Computed values

r²SCAN+rVV10 shifted to the HSE06 gap gives ordered BI2Br (Pm) a refractive index at 589 nm for light polarized along b of 1.76, a RI at 589 nm (vibration direction 29° from a) of 2.10 and an index of refraction at 589 nm for light polarized 58° from the c-axis of 2.15.
r²SCAN shifted to the HSE06 gap gives LiHoS2 (R-3m) a refractive index for 589 nm light polarised normal to the c axis of 2.46 and a refractive index nc at 589 nm of 2.35.
r²SCAN+rVV10 shifted to the HSE06 gap gives SiH3I (P2_1/c) a RI at 589 nm (vibration direction 32° from a) of 1.77, a refractive index at 589 nm for light polarized along b of 1.93 and an index of refraction at 589 nm for light polarized 45° from the c-axis of 1.96.
r²SCAN+U shifted to the HSE06 gap gives Ce3O4Br (Cmcm) a refractive index along the a axis at 589 nm of 1.97, a refractive index at 589 nm for light polarized along b of 1.96 and a refractive index nc at 589 nm of 1.97.